Calculated properties

compound & system & method & remark & ¹⁷O quadrupolar coupling constant C_Q [MHz] & EFG asymmetry parameter η \\
\hline
amorphous InGaZnO4 (cooled at 3 K/ps) & O atom (bonded to 2 In, 1 Ga and 1 Zn; 3.67 Å from the defect) at an O vacancy holding one H (charge -1; as H on metal; the missing O was bonded to 2 In and 1 Zn; nearest metals In at 1.8 Å, In at 1.8 Å, Zn at 2.0 Å, Ga at 3.0 Å and Ga at 3.4 Å) & DFT-r2SCAN & such values missed their lab check; a learned potential made the glass; metals trap two of the electrons, and in HSE06 such forms are almost never as stable as charge +1 & 2.96 & 0.33 \\